Calculated properties

We ran r2SCAN+rVV10 on Sc₂Al₃ (Fdd2) and found that its shear modulus is 49 GPa and its modulus of elasticity is 123 GPa. When ScW2 (Fd-3m) is calculated with DFT (r2SCAN), the shear modulus is 69 GPa and the modulus of elasticity is 186 GPa. We ran DFT (r2SCAN) on Tl₂Ni₃S₄ (Fmmm) and found that its shear modulus is 8 GPa and its modulus of elasticity is 22 GPa. We ran r2SCAN+rVV10 on Ag₃TeS (P-1) and found that its shear modulus is 10 GPa and its modulus of elasticity is 27 GPa. We ran r2SCAN+rVV10 on CsSmSiS₄ (P2₁2₁2₁) and found that its shear modulus is 14 GPa and its modulus of elasticity is 37 GPa. We ran DFT (r2SCAN) on Sc6MoO12 (R-3) and found that its shear modulus is 80 GPa and its modulus of elasticity is 209 GPa. When Ti₂Zn₂In (P4/m) is calculated with r2SCAN+rVV10, the shear modulus is 54 GPa and the modulus of elasticity is 138 GPa. When Ca₉Pb₃O₂ (P-3m1) is calculated with DFT (r2SCAN), the shear modulus is 41 GPa and the modulus of elasticity is 96 GPa. We ran r2SCAN+rVV10 on HgCd₄Ga₂Se₈ (P2) and found that its shear modulus is 16 GPa and its modulus of elasticity is 43 GPa. When Gd₃Pd₂Tl₃ (P-62m) is calculated with DFT (r2SCAN), the shear modulus is 30 GPa and the modulus of elasticity is 80 GPa. When InWO4 (P2/c) is calculated with DFT (r2SCAN), the shear modulus is 62 GPa and the modulus of elasticity is 163 GPa. When RbUCl₆ (R-3) is calculated with r2SCAN+rVV10, the shear modulus is 8 GPa and the modulus of elasticity is 20 GPa. When HfCrGe₂ (Pbam) is calculated with DFT (r2SCAN), the shear modulus is 90 GPa and the modulus of elasticity is 212 GPa. We ran r2SCAN+rVV10 on Ba2OTe (P4/nmm) and found that its shear modulus is 18 GPa and its modulus of elasticity is 47 GPa. When YbMo6S8 (R-3) is calculated with DFT (r2SCAN), the shear modulus is 32 GPa and the modulus of elasticity is 84 GPa. When SbO(PO₄) (C2/c) is calculated with DFT (r2SCAN), the shear modulus is 52 GPa and the modulus of elasticity is 133 GPa.